Simulation summary

transition-state theory on PBEsol predicts that a single Bi adatom at a B step (with a triangular microfacet) of Rh(111) (remark: the same calculation in r2SCAN+rVV10 missed its lab check on barriers) has a jump rate per path parallel to the step at its foot, 25 °C of 170 s⁻¹, a jump rate per path parallel to the step at its foot, 100 °C of 17000 s⁻¹, a jump rate per path parallel to the step at its foot, 250 °C of 3e+06 s⁻¹ and a jump rate per path parallel to the step at its foot, 400 °C of 5.3e+07 s⁻¹. r2SCAN predicts that an O atom (bonded to 3 Ga; 3.24 Å from the defect) at an O vacancy with one H 3.2 Å away (charge -1; as H on metal; the missing O was bonded to 3 In and 1 Ga; the metals nearest to the vacant site are Ga at 1.7 Å, In at 1.8 Å, In at 2.5 Å, Ga at 3.6 Å and Ga at 3.7 Å) in a-InGaO (In:Ga = 1:1) (remark: not checked against measurements; a learned potential made the glass; metals trap two of the electrons, and in HSE06 such forms are almost never as stable as charge +1; without the cell's charged background, about 0.2 eV higher per unit of positive charge; with the core hole its sign may differ) has an O 1s binding energy shift without final-state effects, relative to the O average in the defect-free film of -0.19 eV and an initial-state ΔBE(O 1s) vs. the same atom without the defect of -0.24 eV. rev-vdW-DF2 on r2SCAN+rVV10 geometries predicts that one H2 molecule in CaMgSi₂O₆ in the amorphous state (remark: not checked against measurements; a learned potential made the glass) has an E_sol (most stable site, vs. free gas, < 0 if bound, median of 5 cells) of 0.01 eV. RPBE on r2SCAN geometries predicts that dissolved Pd in hexagonal TaN (tantalum nitride) (P6̄m2, No. 187) (rich limits set by the pure elements or spontaneous vacancies, ignoring other compounds) (remark: not checked against measurements) has a Ta-rich equilibrium activation enthalpy of interstitial diffusion, with its most stable site as the zero of energy of 9.69 eV and a N-rich equilibrium activation enthalpy of interstitial diffusion, with its most stable site as the zero of energy of 11.58 eV. HSE06 predicts that germanium replacing aluminum adjacent to carbon replacing aluminum (GeAl–CAl) in corundum (alumina) (charge +1, spin 1/2, about C3 symmetry) has a total aluminum spin population of 0.05 electrons, a total carbon spin population of 0.68 electrons, a total germanium spin population of 0.00 electrons and a total oxygen spin population of 0.28 electrons. r2SCAN + transition-state theory with a kT/h prefactor predicts that a Si dangling bond (backed by one Ge, one O and one Si) near the interface of HfO2/SiO2 on Si0.75Ge0.25(001) strained to Si (0.6 Å into the Si0.75Ge0.25 from interface 1, the upper (001) face of Si0.75Ge0.25 against SiO2, total charge -1, reaction: Si-H → bare Si + H in a nearby bond) (remark: one path at one site in one model; the bonds that change differ from those named; the same calculation in HSE06 missed its lab check) has a log10(k_rev/s⁻¹) with zero-point energy correction at 125 °C of 8.0 and a log10(k_rev/s⁻¹) with zero-point energy correction at 400 °C of 10.2. r2SCAN+rVV10 on rev-vdW-DF2 geometries gives an ordered monolayer of the sulfonic acid C4H10O3S (R-SO3H → RSO3* + H*, R = butyl, H* on a surface anion) on bare wurtzite ZnO(10-10) (remark: this kind of calculation missed its lab check) a grafting density σ with minimum energy per molecule (σ = 2.39, 2.98 or 3.98) of 2.98 molecules/nm². HSE06 ΔSCF on r2SCAN+rVV10 geometries predicts that a Cl atom (bonded to B; one of 2 alike) of intact adsorbed BCl3 on HfO₂(001) (monoclinic, fluorinated, bridging F: 7.6 nm⁻²) (coverage 0.95 per nm²) (remark: not checked against measurements; one of several forms of this termination; the surface is metastable, as it has a lower form; partly dissociated, with a bond stretched by over 18%) has a Cl 2p3/2 XPS chemical shift referenced to the Cl atom bonded to B in the free BCl₃ molecule of -2.56 eV. ωB97M-V/C-PCM//B3LYP-D4 predicts that Si-H bond scission in Si(SiH₃)F₂-H by OH⁻ and N(CH₃)₄⁺ in aqueous solution (model of silicon) (3 further explicit waters, etchant at 1 mol/L, its parts already together, an alternative to the lowest path found, associative path) (remark: this method missed its lab check; rough, as a constrained structure stands in for a saddle) has a maximum Gibbs energy rise from the reactants or any minimum to a later transition state at 25 °C of 75.7 kJ mol⁻¹. r2SCAN+rVV10 gives zinc blende BeO doped with 4.17% Zn on the cation sites (stress-free, one quasi-random Be46Zn2O48 cell) (remark: not checked against measurements) a total energy difference with respect to the wurtzite phase of 12.7 meV per formula unit. r2SCAN gives tetragonal P42/nmc Hf₀.₇₅Zr₀.₂₅O₂ with Ba substituting 3.12% of the cation sites and charge-compensating vacancies on 1.56% of the O sites (stress-free, one quasi-random Hf23Zr8BaO63 cell) (remark: not checked against measurements; the tetragonal cell is distorted, and is tetragonal only on average) a calculated bandgap energy (counting any defect levels) of 4.50 eV. HSE06 ΔSCF on r2SCAN+rVV10 geometries gives a Mo atom (bonded to 6 F, and to O of the surface) of intact adsorbed MoF6 on bare hexagonal La₂O₃(0001) surface (coverage 0.83 per nm²) (remark: not checked against measurements; partly dissociated, with a bond stretched by over 18%; at best metastable, as a reacted form is lower; a bond of the surface opens; a little less sure, as it converged slowly; less sure for a transition metal in a compound) a Mo 3d5/2 chemical shift referenced to the molybdenum atom bonded to 6 F in the free MoF₆ molecule of -5.24 eV. HSE06 gives Sb on Al's site in InAl3P4 (P-43m) (an ordered alloy) a PL band width W(300 K) for electron capture by the +2 state of 0.32 eV. binary-encounter-Bethe (BEB) theory on G0W0 levels//ωB97X-D3(BJ) predicts that gaseous W(PH3) (name: (phosphine)tungsten) (remark: not checked against measurements; a ground state's spin is unsure) has a maximum total electron-impact ionization cross section of 14.4 Å² and an electron energy at the ionization cross section maximum of 50 eV. HSE06 predicts that a single vacancy adjacent to phosphorus on a lattice site (VGe–PGe) in diamond-cubic germanium (Fd3̄m, No. 227) (at the measured lattice, charge 0, spin 1/2, about Cs symmetry, nucleus: Ge with 4 Ge at 2.44 to 2.49 Å, 5.86 Å from the atom with the most spin, mean of 2 alike) (remark: probably depends on the cell's size; sensitive to the k-mesh) has a ∫(ρ↑ − ρ↓) dV over the atom's Voronoi cell of 0.037 electrons, a s contribution to the site's PAW-sphere spin magnetisation of 0.003 electrons and an atomic p spin population ρp (PAW sphere) of 0.021 electrons. r2SCAN+rVV10 gives the band of the antisymmetric Si-C stretch of CH3 bonded to Si (mixed with the rock of CH3 bonded to Si; one mode per cell) at the reacting site after the step O-H* + SiMe3(NMe2) → O-SiMe3* + HNMe2 on β-Si₃N₄(0001) (OH: 6.0 nm⁻², NH: 6.0 nm⁻²) (1.5 nm² cell) (remark: the product may have lower forms) a bond length averaged over the stretching bonds of 1.859 Å, a Cartesian IFC between the bonded atoms in the bond direction of 15.3 eV/Å² and a contribution of the assigned motion to the band of 46 %.